Calculated properties

We ran r2SCAN+rVV10 on Cs1 Mg1 Tl11 [C2/m] and found that its V/N is 30.4 Å3/atom.

When Ti2Ga5 [P4/mbm] is calculated with DFT-r2SCAN, the ρ is 6.41 g/cc, the formation energy with respect to competing phases is 22 meV/atom, the cohesive energy E_c is 3.78 eV per atom and the density of states at the Fermi level is 0.43 per eV per atom.

We ran DFT-r2SCAN on the (111) CaBe2Ge2-type CeNi2As2 surface and found that its work function φ is 3.86 eV.

When the (10-10) Cu1 Hf5 Pb3 surface [P63/mcm] is calculated with DFT-r2SCAN (remark: on (10−10), O next to Hf, H to Hf and Pb), the r2SCAN activation energy for dissociation of adsorbed H2O is 0.48 eV and the r2SCAN transition-state energy for H2O dissociation is -0.412 eV.